Compound & System & Theory & Remark & Result \\
\hline
a-InGaZnO (In:Ga:Zn = 5:1:3) & O atom (bonded to 3 In and 1 Zn; 3.43 Å from the defect) at an O vacancy holding one H (charge +1; as H on metal; the missing O was bonded to 1 Ga and 2 Zn; nearest metals Ga at 1.9 Å, Zn at 2.0 Å, Zn at 2.3 Å, In at 3.0 Å and Ga at 3.4 Å) & r2SCAN & such values missed their lab check; a learned potential made the glass & NQCC C_Q for ¹⁷O 2.57 MHz; η (EFG) 0.75 \\
C in place of one Ni atom in the top plane of the ferromagnetic Ni(100) surface & C relaxes off the site & BEEF-vdW on rescaled rev-vdW-DF2 geometries & the same calculation in rev-vdW-DF2 missed its lab check on pure metals & ΔE_subst with CH₄(g) → C + 2 H₂(g) as the C source and ferromagnetic Ni(s) as the Ni sink 1.95 eV; energy of the impurity at this site relative to the same kind of site 5.2 Å deep (negative means more stable here) -1.26 eV \\